{"formula": "Ru(0001) (clean surface)", "case": "tetrakis(dimethylamido)hafnium adsorbed on a full inhibitor layer of bis(dimethylamino)dimethylsilane (bound by SiMe2(NMe2)2 → SiC6H17N2* + ½ H2; 1.9 per nm²), less one molecule per cell,, 1.57 nm² periodic slab model", "xc": "transition-state theory on optB88-vdW//r2SCAN+rVV10", "remark": "not checked against measurements; with estimated vibrations", "Arrhenius desorption activation energy of the intact molecule at 250 °C [eV]": 1.24, "log10 k_des (k_des in s⁻¹) for desorption of the intact molecule at 150 °C": 4.3, "log10 k_des (k_des in s⁻¹) for desorption of the intact molecule at 250 °C": 7.2, "log10 k_des (k_des in s⁻¹) for desorption of the intact molecule at 350 °C": 9.1}
{"formula": "amorphous SiO2 with 4.1 OH per 100 Å² of surface", "case": "MoCl5 adsorbed on a full inhibitor layer of trimethoxy(propyl)silane (bound by Si(nPr)(OMe)3 + H* → SiC5H13O2* + CH4O; 2.8 per nm²), less one molecule per cell,, 1.45 nm² periodic slab model", "xc": "transition-state theory on rev-vdW-DF2//r2SCAN+rVV10", "remark": "not checked against measurements; one patch of a glass that a learned potential made; the slab has a lower form; with estimated vibrations", "Arrhenius desorption activation energy of the intact molecule at 400 °C [eV]": 0.94, "log10 k_des (k_des in s⁻¹) for desorption of the intact molecule at 250 °C": 8.9, "log10 k_des (k_des in s⁻¹) for desorption of the intact molecule at 400 °C": 10.9, "log10 k_des (k_des in s⁻¹) for desorption of the intact molecule at 550 °C": 12.2}
{"formula": "amorphous HfO2 with 6.7 OH per 100 Å² of surface", "case": "GeH4 adsorbed, 1.19 nm² periodic slab model", "xc": "transition-state theory on r2SCAN+rVV10", "remark": "not checked against measurements; one patch of a glass that a learned potential made", "Arrhenius desorption activation energy of the intact molecule at 250 °C [eV]": 0.30, "base-10 logarithm of the Arrhenius A factor for non-dissociative desorption in s⁻¹ at 250 °C": 14.0, "log10 k_des (k_des in s⁻¹) for desorption of the intact molecule at 150 °C": 10.4, "log10 k_des (k_des in s⁻¹) for desorption of the intact molecule at 250 °C": 11.1, "log10 k_des (k_des in s⁻¹) for desorption of the intact molecule at 350 °C": 11.5, "log10 k_des (k_des in s⁻¹) for desorption of the intact molecule at 450 °C": 11.8}
{"formula": "bare Mo(110)", "case": "tris(dimethylamino)(methyl)silane adsorbed, 1.12 nm² cell", "xc": "transition-state theory on optB88-vdW//r2SCAN+rVV10", "remark": "not checked against measurements", "Arrhenius desorption activation energy of the intact molecule at 250 °C [eV]": 1.39, "log10 k_des (k_des in s⁻¹) for desorption of the intact molecule at 150 °C": 5.1, "log10 k_des (k_des in s⁻¹) for desorption of the intact molecule at 250 °C": 8.3, "log10 k_des (k_des in s⁻¹) for desorption of the intact molecule at 350 °C": 10.4, "log10 k_des (k_des in s⁻¹) for desorption of the intact molecule at 450 °C": 11.9}
{"formula": "amorphous Al2O3 with 7.2 OH per nm²", "case": "bis(dimethylamino)dimethylsilane adsorbed, 1.11 nm² cell", "xc": "transition-state theory on optB88-vdW//r2SCAN+rVV10", "remark": "not checked against measurements; one patch of a glass that a learned potential made; the slab has a lower form", "Arrhenius desorption activation energy of the intact molecule at 250 °C [eV]": 1.42, "log10 k_des (k_des in s⁻¹) for desorption of the intact molecule at 150 °C": 4.1, "log10 k_des (k_des in s⁻¹) for desorption of the intact molecule at 250 °C": 7.4, "log10 k_des (k_des in s⁻¹) for desorption of the intact molecule at 350 °C": 9.6, "log10 k_des (k_des in s⁻¹) for desorption of the intact molecule at 450 °C": 11.1}
{"formula": "β-Si3N4(0001) with 6.0 × 10¹⁴ cm⁻² OH and 6.0 × 10¹⁴ cm⁻² NH", "case": "bis(tert-butylimido)bis(dimethylamido)molybdenum adsorbed, 1.50 nm² periodic slab model", "xc": "transition-state theory on optB88-vdW//r2SCAN+rVV10", "remark": "not checked against measurements; the slab has a lower form", "Arrhenius desorption activation energy of the intact molecule at 250 °C [eV]": 1.23, "log10 k_des (k_des in s⁻¹) for desorption of the intact molecule at 150 °C": 5.6, "log10 k_des (k_des in s⁻¹) for desorption of the intact molecule at 250 °C": 8.4, "log10 k_des (k_des in s⁻¹) for desorption of the intact molecule at 350 °C": 10.3, "log10 k_des (k_des in s⁻¹) for desorption of the intact molecule at 450 °C": 11.7}
{"formula": "TiN (100), bare", "case": "hexafluoroacetylacetone (enol) adsorbed, 1.16 nm² periodic slab model", "xc": "transition-state theory on optB88-vdW//r2SCAN+rVV10", "remark": "not checked against measurements", "Arrhenius desorption activation energy of the intact molecule at 250 °C [eV]": 2.97, "log10 k_des (k_des in s⁻¹) for desorption of the intact molecule at 150 °C": -16.1, "log10 k_des (k_des in s⁻¹) for desorption of the intact molecule at 250 °C": -9.3, "log10 k_des (k_des in s⁻¹) for desorption of the intact molecule at 350 °C": -4.7, "log10 k_des (k_des in s⁻¹) for desorption of the intact molecule at 450 °C": -1.4}
{"formula": "bare Cu(111)", "case": "bis(cyclopentadienyl)cobalt adsorbed on a full inhibitor layer of acetylacetone (enol) (bound by Hacac → C5H7O2* + ½ H2; 2.7 per nm²), 1.48 nm² cell", "xc": "transition-state theory on r2SCAN+rVV10", "remark": "not checked against measurements; the inhibitors move aside, over an unknown barrier; with estimated vibrations", "Arrhenius desorption activation energy of the intact molecule at 250 °C [eV]": 0.61, "base-10 logarithm of the Arrhenius A factor for non-dissociative desorption in s⁻¹ at 250 °C": 16.5, "log10 k_des (k_des in s⁻¹) for desorption of the intact molecule at 150 °C": 9.2, "log10 k_des (k_des in s⁻¹) for desorption of the intact molecule at 250 °C": 10.6, "log10 k_des (k_des in s⁻¹) for desorption of the intact molecule at 350 °C": 11.5}
{"formula": "NiAl (110), bare", "case": "aniline adsorbed, 0.92 nm² periodic slab model", "xc": "transition-state theory on r2SCAN+rVV10", "remark": "not checked against measurements", "Arrhenius desorption activation energy of the intact molecule at 250 °C [eV]": 0.98, "base-10 logarithm of the Arrhenius A factor for non-dissociative desorption in s⁻¹ at 250 °C": 17.5, "log10 k_des (k_des in s⁻¹) for desorption of the intact molecule at 150 °C": 5.8, "log10 k_des (k_des in s⁻¹) for desorption of the intact molecule at 250 °C": 8.1, "log10 k_des (k_des in s⁻¹) for desorption of the intact molecule at 350 °C": 9.6, "log10 k_des (k_des in s⁻¹) for desorption of the intact molecule at 450 °C": 10.6}
{"formula": "bare W(110)", "case": "tricarbonyl(cycloheptatriene)molybdenum adsorbed on a full inhibitor layer of bis(dimethylamino)dimethylsilane (bound by SiMe2(NMe2)2 → SiC4H12N* + C2H6N*; 1.3 per nm²), less one molecule per cell,, 1.48 nm² cell", "xc": "transition-state theory on optB88-vdW//r2SCAN+rVV10", "remark": "not checked against measurements; the adsorbed molecule has taken so much charge that it has all but reacted; with estimated vibrations", "Arrhenius desorption activation energy of the intact molecule at 250 °C [eV]": 4.56, "log10 k_des (k_des in s⁻¹) for desorption of the intact molecule at 150 °C": -32.8, "log10 k_des (k_des in s⁻¹) for desorption of the intact molecule at 250 °C": -22.3, "log10 k_des (k_des in s⁻¹) for desorption of the intact molecule at 350 °C": -15.3}
{"formula": "amorphous Ta2O5 with 4.7 OH per nm²", "case": "dicarbonyl(cyclopentadienyl)(ethyl)ruthenium adsorbed, 1.27 nm² cell", "xc": "transition-state theory on r2SCAN+rVV10", "remark": "not checked against measurements; one patch of a glass that a learned potential made; the slab has a lower form", "Arrhenius desorption activation energy of the intact molecule at 250 °C [eV]": 1.04, "base-10 logarithm of the Arrhenius A factor for non-dissociative desorption in s⁻¹ at 250 °C": 18.3, "log10 k_des (k_des in s⁻¹) for desorption of the intact molecule at 150 °C": 5.9, "log10 k_des (k_des in s⁻¹) for desorption of the intact molecule at 250 °C": 8.3, "log10 k_des (k_des in s⁻¹) for desorption of the intact molecule at 350 °C": 9.9, "log10 k_des (k_des in s⁻¹) for desorption of the intact molecule at 450 °C": 11.0}
{"formula": "amorphous TiO2 with 4.1 OH per 100 Å² of surface", "case": "dicarbonyl(cyclopentadienyl)(ethyl)ruthenium adsorbed, 1.46 nm² periodic slab model", "xc": "transition-state theory on r2SCAN+rVV10", "remark": "not checked against measurements; one patch of a glass that a learned potential made", "Arrhenius desorption activation energy of the intact molecule at 250 °C [eV]": 0.86, "base-10 logarithm of the Arrhenius A factor for non-dissociative desorption in s⁻¹ at 250 °C": 18.0, "log10 k_des (k_des in s⁻¹) for desorption of the intact molecule at 150 °C": 7.8, "log10 k_des (k_des in s⁻¹) for desorption of the intact molecule at 250 °C": 9.7, "log10 k_des (k_des in s⁻¹) for desorption of the intact molecule at 350 °C": 11.1, "log10 k_des (k_des in s⁻¹) for desorption of the intact molecule at 450 °C": 12.0}
{"formula": "clean p(2×2)-reconstructed Ge(100) surface with asymmetric dimers", "case": "GeH4 adsorbed, 1.28 nm² periodic slab model", "xc": "transition-state theory on HSE06-D3(BJ)//r2SCAN+rVV10", "remark": "not checked against measurements", "Arrhenius desorption activation energy of the intact molecule at 250 °C [eV]": 0.42, "log10 k_des (k_des in s⁻¹) for desorption of the intact molecule at 150 °C": 9.5, "log10 k_des (k_des in s⁻¹) for desorption of the intact molecule at 250 °C": 10.5, "log10 k_des (k_des in s⁻¹) for desorption of the intact molecule at 350 °C": 11.1, "log10 k_des (k_des in s⁻¹) for desorption of the intact molecule at 450 °C": 11.6}